First-principles data

When Zr3Ti4N7 (zirconium titanium nitride) (space group C2/m) is calculated with DFT-PBEsol, the near-Fermi-level density of states (DOS, window half-width ≈ 0.4 eV) is 0.406 states/eV per atom.
We ran DFT-PBEsol on ZrN (zirconium nitride) (space group Cmcm) (with -1.5% equibiaxial strain applied parallel to (11-20)) and found that its near-Fermi-level density of states (DOS, window half-width ≈ 0.4 eV) is 0.248 states/eV per atom.
We ran DFT-PBEsol on Sc substituting for Ti in TiB (space group Pnma) (1 in 16) and found that its near-Fermi-level density of states (DOS, window half-width ≈ 0.4 eV) is 0.551 states/eV per atom.
We ran TPSS on a neutral Os vacancy in CsCl-type TiOs (32-atom simulation cell) and found that its near-Fermi-level density of states (DOS, window half-width ≈ 0.4 eV) is 0.289 states/eV per atom.
We ran DFT-r2SCAN on Hf2Ta3C5 (hafnium tantalum carbide) (space group C2/m) and found that its near-Fermi-level density of states (DOS, window half-width ≈ 0.4 eV) is 0.244 states/eV per atom.
When Ni substituting for Pd in LiPdAl2 (space group Fm-3m) (25% Ni) is calculated with DFT-PBEsol (remark: doubtful), the near-Fermi-level density of states (DOS, window half-width ≈ 0.4 eV) is 0.221 states/eV per atom.
When B32 LiCd is calculated with PW91, the near-Fermi-level density of states (DOS, window half-width ≈ 0.4 eV) is 0.338 states/eV per atom.
We ran DFT-r2SCAN on NbRu2Al (space group P4/mmm) and found that its near-Fermi-level density of states (DOS, window half-width ≈ 0.4 eV) is 0.274 states/eV per atom.
When Hf2Ta2WC5 (hafnium tantalum tungsten carbide) (space group Imm2) is calculated with RPBE, the near-Fermi-level density of states (DOS, window half-width ≈ 0.4 eV) is 0.293 states/eV per atom.
We ran PBE+U+D3 on a neutral Bi vacancy in CuBiOTe (space group P4/nmm) (32-atom cell) and found that its near-Fermi-level density of states (DOS, window half-width ≈ 0.4 eV) is 0.250 states/eV per atom.
When a neutral As self-interstitial in YCuAs2 (yttrium copper arsenide) (space group P4/nmm) (32-atom simulation cell) is calculated with DFT-r2SCAN, the near-Fermi-level density of states (DOS, window half-width ≈ 0.4 eV) is 0.286 states/eV per atom.
When HfTh3Pd12 intermetallic (space group P-3m1) is calculated with DFT-PBEsol, the near-Fermi-level density of states (DOS, window half-width ≈ 0.4 eV) is 0.222 states/eV per atom and the mixing enthalpy with respect to P63/mmc ThPd3 and P63/mmc HfPd3 is 6.778 meV atom⁻¹.
When a neutral Si vacancy (next to 1 Ge, 4 Si and 5 W) in W4Ge3Si5 (space group Amm2) (24-atom simulation cell) is calculated with DFT-PBEsol, the near-Fermi-level density of states (DOS, window half-width ≈ 0.4 eV) is 0.330 states/eV per atom.
We ran DFT-PBEsol on a neutral Pt antisite on the In site in PtInGa intermetallic (space group F-43m) (24-atom simulation cell) and found that its near-Fermi-level density of states (DOS, window half-width ≈ 0.4 eV) is 0.352 states/eV per atom.
We ran DFT-r2SCAN on Se at the S position in CuS2 (copper sulfide) (space group Pa-3) (Se doping level: 6.25%) and found that its near-Fermi-level density of states (DOS, window half-width ≈ 0.4 eV) is 0.484 states/eV per atom.
We ran GFN1-xTB (tight binding) on As substituting for Ge (site 2 of 3) in Si5C2Ge3 (space group Cm) (1 in 9) and found that its near-Fermi-level density of states (DOS, window half-width ≈ 0.4 eV) is 0.121 states/eV per atom.